Simulation summary

Task: estimate the r²SCAN result for a Si dangling bond (backed by three N) with added O near the interface of SiO2 on Si3N4 (within non-crystalline Si₃N₄, 2.0 Å from interface no. 1) (remark: one site in one model; the site was built around H, so may be tight; a lower structure may be missing; the defect moves or rebonds away from this site; not checked against measurements).
Answer: passivation reaction energy referenced to O₂ molecules, with the Fermi level at mid-gap of amorphous Si₃N₄ (negative = exothermic) -4.28 eV and reaction energy of defect + H₂O → passivated defect + H₂ (negative if exothermic), Fermi level at mid-gap of amorphous Si₃N₄ -1.79 eV

Q: What does HSE06 give for LiIr [#187] (remark: not checked against measurements)?
A: The resistivity–mean free path product for transport along a, constant-λ approximation is 5.43 ×10⁻¹⁶ Ω m², the c-axis ρ₀λ figure of merit in the constant-mean-free-path approximation is 1220 ×10⁻¹⁶ Ω m² and the (ρ₀λ)_avg, average over transport directions, constant mean free path is 8.13 ×10⁻¹⁶ Ω m².

Q: What does a collision-limit estimate on ωB97M(2)//PBE0-D3(BJ) give for the gas-phase reaction Mg(acnac)2 → Mg(acnac) + acnac (acnac: 4-methylamino-3-penten-2-onato) (remark: not checked against measurements)?
A: The log10 of the upper-bound first-order rate constant (s⁻¹) in the high-pressure limit at 200 °C is -32.8, the log10 of the upper-bound first-order rate constant (s⁻¹) in the high-pressure limit at 300 °C is -23.4 and the log10 of the upper-bound first-order rate constant (s⁻¹) in the high-pressure limit at 400 °C is -16.8.

Task: estimate the LAK on r2SCAN geometries result for a Ga atom (bonded to 4 O; 3.50 Å from the defect) at an O vacancy holding one H (charge +1; as H on metal; the missing O was bonded to 2 In and 1 Ga; nearest metals Ga at 1.8 Å, In at 2.2 Å, In at 2.4 Å, Ga at 3.4 Å and Zn at 3.5 Å) in amorphous InGaZnO_x (In/Ga/Zn molar ratio 3/1/2) (remark: such values missed their lab check; a learned potential made the glass; the sign means little, as η is near 1).
Answer: nuclear quadrupole coupling constant C_Q of ⁷¹Ga -11.4 MHz

Q: What does RPBE//rev-vdW-DF2 give for CH₃CH(CH)NCHCNC(CH₂)CH₂(a) → CH₃CH(C)NCHCNC(CH₂)CH₂(a) + H(a) on the Ni(111) facet (remark: not checked against measurements)?
A: The ΔE of reaction with adsorbates at infinite separation is -0.16 eV.

Task: estimate the rev-vdW-DF2 result for the reaction CH3NH2* → CH2NH2* + H* on Mo(110) (remark: not checked against measurements).
Answer: ΔE of reaction with adsorbates at infinite separation -0.56 eV

Task: estimate the r²SCAN result for substitutional Ga on an In site with added H near the amorphous HfO₂/amorphous In₂O₃ interface (within non-crystalline In₂O₃, 3.1 Å from interface no. 1) (remark: one site in one model; shallow levels aren't counted).
Answer: most stable defect charge state with the Fermi energy at the amorphous In₂O₃ valence-band edge 3 e and stable defect charge for the Fermi level at the bottom of the conduction band of amorphous In₂O₃ 1 e

Q: What does r2SCAN+rVV10 give for the etch step (*C)3SiH + HF(g) + H2O(g) → (*C)3SiF + H2(g) + H2O(g) (HF replacing H, with H2O as the proton's relay) on (0001)-oriented 4H-SiC in which every outermost silicon atom carries one hydrogen atom (cell area 0.98 nm²) (remark: on the hexagonally stacked one of this polytype's two terraces)?
A: The newly formed Si–F bond distance in the product state is 1.61 angstrom.

Task: estimate the HSE06 result for a F dopant on an O site in hafnium zirconate (HfZrO₄) [#7] (ordered alloy, lowest-energy configuration for each charge state) (remark: the supercell may bias an open shell's anisotropy; not checked against measurements).
Answer: ΔE^f (q = 0, hydrostatic, ΔV/V_0 = -1.5%) 61 meV, ΔE^f (q = 0, hydrostatic, ΔV/V_0 = +1.5%) -57 meV, strain-induced shift in formation energy under +2% in-plane biaxial strain on (001), charge state q = 0 -53 meV, change in defect formation energy at -1% strain under uniaxial stress along [100], charge state 0 -5 meV and change in defect formation energy at +1% strain under uniaxial stress along [100], charge state 0 6 meV

Task: estimate the ωB97M-V/SMD//B3LYP-D4 result for the cleavage of the Zr-O bond in Zr(OH)₃-OSi(OH)₃ (a model cluster for Zr silicate) by aqueous HCl (pathway with the new ligand coordinating to the metal first, 3 additional explicit waters, preformed etchant complex at 1 mol/L) (remark: this method missed its lab check; the vibrations don't confirm a saddle; includes the metal's uptake of water; the metal may hold too few waters; forms with a further bridge, which can be much lower, were left out).
Answer: relative electronic energy of TS3 (Zr-O scission, separated reactants set to zero) -89.0 kJ/mol

Q: What does r²SCAN give for titanium disilicide (TiSi₂) [#70] (C54, lattice parameters b < a < c, under purely uniaxial tensile stress in the [110] direction)?
A: The separation of the neighboring silicon atoms pulled apart most under tensile loading to 12.5% strain is 3.132 angstrom, the separation of the neighboring silicon atoms pulled apart most under tensile loading to 14% strain is 3.199 angstrom, the separation of the neighboring silicon atoms pulled apart most under tensile loading to 14.6% strain is 3.236 angstrom, the separation of the neighboring silicon atoms pulled apart most under tensile loading to 15% strain is 3.270 angstrom, the separation of the neighboring silicon atoms pulled apart most under tensile loading to 15.3% strain is 3.283 angstrom and the separation of the neighboring silicon atoms pulled apart most under tensile loading to 15.6% strain is 3.344 angstrom.

Task: estimate the HSE06 on r2SCAN geometries result for a Zn atom (bonded to 4 O; to 3 O without the defect; 3.75 Å from the defect) at interstitial H (charge -1; as H on metal; nearest metals Ga at 1.5 Å, Ga at 2.8 Å, Zn at 3.0 Å, Ga at 3.1 Å and Zn at 3.7 Å) in a-InGaZnO₄ (low density, 5.24 g/cc) (remark: such values missed their lab check; a learned potential made the glass; usually not the lowest form at this charge).
Answer: nuclear quadrupole coupling constant C_Q of ⁶⁷Zn 48.2 MHz